1. O interstitial near the o-Hf0.5Zr0.5O2(100)/a-SiO2 interface, 0.1 Å into the orthorhombic Hf0.5Zr0.5O2 from interface 1, bonded to 2 Hf + 1 Zr at charge +1, bonded to 1 Hf + 1 Si + 1 Zr at charge -2: HSE06 hybrid DFT (remark: one site in one model; a metastable level; the defect moves or rebonds away from this site; this method missed its lab check; includes rebonding) vertical trap level above EV of orthorhombic Hf0.5Zr0.5O2 for charge -1 to -2 3.90 eV, E_relax after vertical transition (-1 → -2) 2.37 eV, configuration-coordinate difference ΔQ between the -1 and -2 charge states 6.5 amu^½ Å